Calculated properties

At the PBEsol level, a neutral Ir vacancy (5-fold site) in intermetallic La2Ir3PtSn4 (space group P-4m2) (supercell of 30 atoms) shows a DOS within ~0.4 eV of EF of 0.658 states/eV per atom.
According to vdW-DF3-opt1, a neutral interstitial H atom in manganese nitride Mn6N (space group C2/m) (supercell of 28 atoms) has a DOS within ~0.4 eV of EF of 1.124 states/eV per atom.
At the PBEsol level, the (110) surface of Ra2YMoO6 (space group Fm-3m) (11.9 Å film) shows a surface energy γ of 1.25 J/m2.
At the r2SCAN level, the (10-10) face of intermetallic NbNi2Al (space group P63/mmc) (film 10.4 angstroms in thickness) shows a mean nearest-neighbour distance of 2.408 Å, a height difference between the highest and lowest nuclei in the film of 9.013 Å and a minimum interatomic distance of 2.345 Å.
According to HSE06, Sb substituting for Se (next to 3 Cr and 1 Mn) in AgCr4MnSe8 (space group I-4m2) (1 in 16) (remark: doubtful: it includes the strain energy of another functional's geometry) has a substitution energy of 2.16 eV.
At the WC level, the (010) face of intermetallic CrPd2Au6 (space group C2/m) (film 6.0 angstroms in thickness) (remark: not the ground state) shows a net magnetic moment μ of 0.49 μ_B/atom.
According to r2SCAN, Ti4Hf3C3N4 (space group I4mm) has a DOS within ~0.4 eV of EF of 0.312 states/eV per atom.
According to PBEsol, intermetallic CePd2Al3 (space group P6/mmm) (remark: doubtful) has a DOS within ~0.4 eV of EF of 1.690 states/eV per atom.
At the r2SCAN level, the (110) face of intermetallic Au3Ag2 (space group P4/m) (film 18.0 angstroms in thickness) shows a DOS within ~0.2 eV of EF of 0.243 states/eV per atom.
According to HISS, a slab cut parallel to the (0001) plane of barium nickel fluoride Ba2NiF6 (slab thickness of about 9 Å, indexed in the ordered cell, Ba atoms nearest the surface replaced with Sr) has a largest local magnetic moment (spin contribution) of 1.790 μB.
At the HSE06 level, CdZn2SeTe2 (space group C222) shows a theoretical maximum gap around the Fermi energy of 0.755 eV and a theoretical HOMO-LUMO gap of 0.755 eV.
According to PBEsol, the (100) face of hafnium niobium silicide HfNb2Si2 (space group P4/mbm) (film 10.2 angstroms in thickness) has a WF of 4.21 eV.